Computed values

## TiSi (Pnma), point defect Ge_Ti
RPBE results
remark: not checked against measurements
formation energy relative to that of Ge's most stable site (extreme Ti-rich limit, where a native defect costs no energy): 6.10 eV
formation energy relative to that of Ge's most stable site (extreme Si-rich limit, where a native defect costs no energy): 0.00 eV
formation energy relative to that of Ge's most stable site (chemical potentials midway between their two extremes): 2.90 eV

## Al₂Cu (I4/mcm), interstitial C diffusion
PBEsol on rescaled r2SCAN geometries results
remark: not checked against measurements
migration barrier for diffusion in three dimensions (without zero-point energy): 1.88 eV
migration barrier for diffusion in three dimensions (with zero-point energy from r2SCAN): 1.85 eV

## polar orthorhombic (Pca21) Hf₀.₅Zr₀.₅O₂, (011) film with εxx = εyy = -2% in the film plane, one quasirandom Hf₁₆Zr₁₆O₆₄ supercell, monodomain, index 1 for the long axis, index 3 for the polarization direction relative to fluorite
r2SCAN+rVV10 results
remark: not checked against measurements
piezoelectric constant e33: -1.61 C/m²
piezoelectric constant e31: -1.01 C/m²
piezoelectric constant e32: -1.47 C/m²
piezoelectric constant e15: -0.05 C/m²
piezoelectric constant e24: 0.83 C/m²

## the reaction Mo((CH3)3CN)2(N(CH3)2)2* → Mo(CH3C(CH2)(CH3)N)((CH3)3CN)(N(CH3)2)2* + H* on Mo(110) precovered with 14.3 Zn per nm², 1.75 nm² cell
harmonic transition-state theory on RPBE//rev-vdW-DF2 results
remark: may be too fast, as any rise to the separated fragments isn't counted; the reactant is unbound in this method, so this means little
log10 of the forward rate constant in s⁻¹ (200 °C): -8.9
log10 of the forward rate constant in s⁻¹ (300 °C): -5.2
log10 of the forward rate constant in s⁻¹ (400 °C): -2.5

## the gas-phase reaction Ga(NEtMe) → GaH + MeN=CHMe
ωB97M(2)//PBE0-D3(BJ) results
remark: not checked against measurements; the saddle lies below the separated products
activation enthalpy at 298 K (one step): 138.5 kJ/mol

## diamond-cubic Ge (Fd-3m), O on Ge's site
r2SCAN with HSE06 band edges results
remark: an unsure finite-size correction; a less sure level; this method missed its lab check on levels
zero phonon line (electron capture at charge 0): 0.50 eV

## TiCl4 adsorbed on AlN(0001), with three F for every four top Al atoms, coverage 1.00 per nm², intact
RPBE-D3//r2SCAN+rVV10 results
remark: not checked against measurements; the slab has an unscreened polarization field; a bond of the surface opens
adsorption energy (negative if bound): -2.24 eV

## bare Cu(111) vs. a-HfO₂ (6.7 OH/nm²), initial uptake of (cyclopentadienyl)tris(dimethylamido)hafnium after the inhibitor pyridine (100 Pa; a full layer wherever it stays), p_precursor = 10 Pa
transition-state theory on rev-vdW-DF2//r2SCAN+rVV10 (no better than guessing on published processes) results
remark: this method missed its lab check on sticking probabilities; first steps on ideal surfaces, not a film's selectivity; one patch of a glass that a learned potential made; this approach missed its lab check on selectivity; uptake on Cu(111) is rough
log10 of the uptake rate on Cu(111) over that on HfO2 (150 °C): -1.6
log10 of the uptake rate on Cu(111) over that on HfO2 (250 °C): -2.5
log10 of the uptake rate on Cu(111) over that on HfO2 (350 °C): -2.8

## the reactant complex of the gas-phase insertion AlCl3 + SiCl2 → Al(SiCl3)Cl2, singlet
PBE0-D3(BJ)//ωB97X-D3(BJ) results
remark: not checked against measurements
enthalpy at 298 K relative to the separated reactants: -95.4 kJ/mol

## a-InGaZnO₄ (low density, 5.53 g/cc), In atom (with a share of the trapped electrons; neighbours O at 2.07, 2.22, 2.32, 2.58 and 2.60 Å; nearest metal Ga at 2.69 Å; 1.82 Å from the defect) at an O vacancy (charge 0; the missing O was bonded to 2 In and 1 Ga; nearest metals Ga at 1.2 Å, In at 1.8 Å, In at 2.6 Å, Ga at 3.3 Å and Zn at 3.6 Å)
LAK ΔSCF on r2SCAN geometries results
remark: not checked against measurements; a learned potential made the glass
core-level In 3d binding-energy shift (relative to its element's mean in the defect-free film): -0.44 eV

## 4H-SiC, (Vac_C + Hᵢ) complex, polytype 4H, total charge Q = +1, local symmetry Cs
RPBE at r2SCAN's lattice results
remark: may depend on the cell's size and k-points
bond length H-Si (the shortest at the defect): 1.573 Å

## tetragonal (P42/nmc) HfO2 with Si on 6.25% of the cation sites, clamped to the polar phase's (111) plane at -1% biaxial strain, in its own lowest orientation, one quasi-random Hf30Si2O64 cell
r2SCAN results
remark: the same calculation in r2SCAN+rVV10 missed its lab check; the tetragonal cell is distorted, and is tetragonal only on average; linear only in small fields; functionals disagree widely
mean static permittivity (at fixed strain): 33.3
static permittivity normal to the film (at fixed strain, with its fourfold axis at about 55° to the film's normal): 33.8
lowest principal static permittivity (at fixed strain): 19.5
middle principal static permittivity (at fixed strain): 31.0
highest principal static permittivity (at fixed strain): 49.3

## PF₃ adsorbed on the Al/Co termination of CoAl(110)
detailed balance with unit sticking on optB88-vdW//rev-vdW-DF2 results
remark: the same calculation in rev-vdW-DF2 missed its lab check on binding energies
log10 of the desorption rate constant in s⁻¹ (200 °C): -2.6
log10 of the desorption rate constant in s⁻¹ (300 °C): 0.7
log10 of the desorption rate constant in s⁻¹ (400 °C): 3.0

## fluorinated Y₂O₃(111) surface of the bixbyite phase at a F coverage of 3.1 nm⁻², reaction Y* + 3 F* + 2 CH4(g) → Y vacancy + YF(CH3)2(g) + 2 HF(g) at a top Y atom (originally bonded to 3 O and 3 F), A = 1.94 nm² per surface cell
RPBE//r2SCAN+rVV10 results
remark: r2SCAN+rVV10 missed its lab check on which materials etch
overall reaction energy per atom removed: 11.43 eV

## transition state of the gas-phase protolysis Ru(EtCp)(dmpd) + HCl → Ru(EtCp)Cl + Hdmpd, singlet path, step 1 of 2; Hdmpd: 2,4-dimethyl-1,3-pentadiene, dmpd: 2,4-dimethylpentadienyl
ωB97X-D3(BJ) results
magnitude of the imaginary frequency: 681 cm-1
Ru-H distance (additional bond between the two reactants): 1.92 Å
Ru-H Mayer bond order (additional bond between the two reactants): 0.21
total Hirshfeld charge on the first reactant's atoms: 0.45 e

## amorphous In-Ga-Zn oxide (In:Ga:Zn = 1:3:2), O atom (of a hydroxyl; neighbours Zn at 1.97 Å (which has 4 O), In at 2.11 Å (6 O); H at 0.984 Å; 0.98 Å from the defect) at interstitial H (charge +1; as a hydroxyl; nearest metals Zn at 2.5 Å, In at 2.7 Å, Zn at 2.8 Å, Ga at 3.0 Å and Zn at 3.0 Å)
r2SCAN with half a core hole results
remark: such values missed their lab check; a learned potential made the glass
shift of the onset of the O K-edge absorption (relative to the same atom without the defect): 2.32 eV
shift of the centroid of the O K-edge absorption (relative to the same atom without the defect): 1.46 eV

## solid Sn(tBu)2(C5H4NSe)2 (C5H4NSe has SMILES [Se-]c1ccccn1), molecular crystal, space group C2, 1 formula unit per primitive cell
r2SCAN+rVV10//rev-vdW-DF2 results
remark: the same calculation in rev-vdW-DF2 missed its lab check on differences between like compounds; melting and decomposition are ignored
log10 of the vapor pressure in Pa (25 °C): -8.7
log10 of the vapor pressure in Pa (175 °C): -0.2
log10 of the vapor pressure in Pa (225 °C): 1.5
log10 of the vapor pressure in Pa (275 °C): 2.8
sublimation temperature at a vapor pressure of 1 Torr: 520 K

## polar o-phase (Pca21) ZrO₂ (011) film with 8 layers of metal ions and vacuum on both sides, polar axis along c, NH substituted for O, 1 per face per 38 Å² cell, face polarity as cut
one-shot HSE06 on r2SCAN+rVV10 orbitals and geometries results
remark: not checked against measurements; the film left that phase as it relaxed, and what it became depends on the search
excess energy per surface area (mean of both faces, relative to the crystal and free NH3 and H2O at 0 K): 1.667 J/m²
energy relative to the bulk monoclinic (P21/c) phase and free NH3 and H2O at 0 K: 554.3 meV per cation

## (101) surface of α-cristobalite SiO₂ with a single-silanol density of 4.9 nm⁻², O atom (in C7H12NOZr; bonded to H and Zr; accepting an H bond from O, donating an H bond to O) of the adsorbed product of the step O-Zr(C5H5)(NMe2)2* + H2O → O-Zr(C5H5)(NMe2)(OH)* + HNMe2 (earlier: ZrCp(NMe2)3 binds at O-H and loses NMe2 as HNMe2), at a coverage of 0.61/nm²
PBEsol ΔSCF on r2SCAN+rVV10 geometries results
remark: not checked against measurements; the product may have lower forms
core-level O 1s binding-energy shift (relative to O bonded to 2 H in gaseous H2O): -2.74 eV

## gaseous SnCl4(NH3), name: amminetetrachlorotin
r2SCAN-D4//ωB97X-D3(BJ) results
remark: not checked against measurements
vertical ionization energy: 10.33 eV
adiabatic ionization energy: 9.80 eV
vertical electron affinity: 0.94 eV
adiabatic electron affinity: 2.21 eV
anion vertical detachment energy: 3.56 eV

## pre-reactive complex in the gas-phase reaction of Si(OCH₃)₃(CH₂CH₂CH₃) with C₆H₅OH to give Si(OCH₃)₂(OC₆H₅)(CH₂CH₂CH₃) and CH₃OH, singlet; second reactant: a molecular model of a phenolic hydroxyl; surface modeled: an oxidised carbon mask, or a resist
ωB97X-D3(BJ) results
entropy at 298 K and 1 bar relative to the separated reactants: -174.4 J/(mol K)
total Hirshfeld charge on the first reactant's atoms: 0.05 e

## elementary step Al(CH₃)BrCl* → Al(CH₃)Cl* + Br* on the Al-terminated (110) surface of γ-TiAl
rev-vdW-DF2 results
remark: this method missed its lab check
activation barrier from the adsorbed reactant: 0.12 eV
energy of the transition state relative to the gas-phase reactant: -1.64 eV

## Si, point defect B_Si, q = -1, defect density 1×10²⁰ cm⁻³, without phonon-carrier scattering
HSE06 (partly with r2SCAN force constants) + T-matrix and Boltzmann transport results
remark: the same calculation in r2SCAN missed its lab check on dopants that give free carriers
mean phonon-defect scattering rate (1 THz): 0.015 ns⁻¹
mean phonon-defect scattering rate (1.5 THz): 0.079 ns⁻¹
mean phonon-defect scattering rate (2 THz): 0.28 ns⁻¹
mean phonon-defect scattering rate (3 THz): 2.3 ns⁻¹
mean phonon-defect scattering rate (4 THz): 18 ns⁻¹
mean phonon-defect scattering rate (6 THz): 77 ns⁻¹

## an isolated pair of neutral Mo and Hf atoms, lowest electronic state found, positive if the Hf end is positive
scalar-relativistic r2SCAN results
dipole moment (0.8 Å apart): 0.10 D
dipole moment (0.9 Å apart): -0.37 D
dipole moment (1 Å apart): -0.63 D
dipole moment (1.1 Å apart): -0.60 D
dipole moment (1.2 Å apart): -0.38 D
dipole moment (1.3 Å apart): -0.04 D

## neutral complex [InF₃(H₂O)₄] in water, pentagonal dipyramidal, spin singlet
B3LYP-D4/C-PCM with no outer waters results
O-H bond length of the most positive H: 0.971 Å
zero-point energy: 267.7 kJ/mol
coordination number of In: 7

## cleavage of the Si–C bond in Si(OH)₃-CH₂SiH₃ (model cluster for SiC or SiCO) by aqueous HF₂⁻, 6 additional explicit water molecules, 1 M etchant, associative mechanism
ωB97M-V/SMD//B3LYP-D4 results
remark: this method missed its lab check
electronic energy of the reactant complex relative to the separated reactants: -45.2 kJ/mol
electronic energy of the first transition state relative to the separated reactants (Si-F forms): 3.5 kJ/mol
electronic energy of the intermediate relative to the separated reactants (adduct): -22.3 kJ/mol
electronic energy of the second transition state relative to the separated reactants (Si-C breaks and 3 H transfers): 99.2 kJ/mol
electronic energy of the product complex relative to the separated reactants: -135.4 kJ/mol

## dissociative electron ionisation of an isolated IrO₂F molecule into IrO₂⁺, atomic fluorine and 2 outgoing electrons
r2SCAN-D4//ωB97X-D3(BJ) results
remark: not checked against measurements
thermochemical threshold energy at 0 K: 14.82 eV

## gaseous Mn(allyl), name: (allyl)manganese
r2SCAN-D4//ωB97X-D3(BJ) results
remark: not checked against measurements
vertical ionization energy: 7.07 eV
adiabatic ionization energy: 6.79 eV
vertical electron affinity: 0.44 eV
adiabatic electron affinity: 0.40 eV
anion vertical detachment energy: 0.82 eV

## clean Rh(111) surface, C atom (bonded to 3 H and N; one of 9 alike) of intact adsorbed Ta(NMe2)5, at a coverage of 1.01/nm²
RPBE ΔSCF on r2SCAN+rVV10 geometries results
remark: its lab check passed, but had no case like this; at best metastable, as a reacted form is lower; the hole is probably overscreened in this small cell; a charge-transfer final state, so the main line may lie higher
core-level C 1s binding energy (from the Fermi level, calibrated to one measured line): 285.65 eV

## amorphous In-Ga-Zn-O (In:Ga:Zn = 5:1:3), O atom (bonded to 3 In and 1 Zn at 2.17 to 2.38 Å), melt-quench model no. 1, without defects
LAK on r2SCAN geometries results
remark: such values missed their lab check; a learned potential made the glass
quadrupole coupling C_Q of ¹⁷O: -2.34 MHz

## Pt (Fm-3m), N trapped at a vacancy, N next to 4 Pt
r2SCAN results
remark: run without spin, though r2SCAN would give the crystal moments
Bader charge of N: -0.66 e
Bader volume of N: 7.1 Å³

## silicon dangling bond with two Si neighbors and one O neighbor, near the interface of a HfO₂/SiO₂ bilayer on Si(001), 0.6 Å into the Si from interface 1, the upper (001) face of Si against SiO2, total charge 0, reaction: Si• + H2S → Si-SH + H
LC-ωPBE results
remark: one path at one site in one model; the released atom ends up bonded, not free; not checked against measurements
reaction energy (final less initial state): -1.11 eV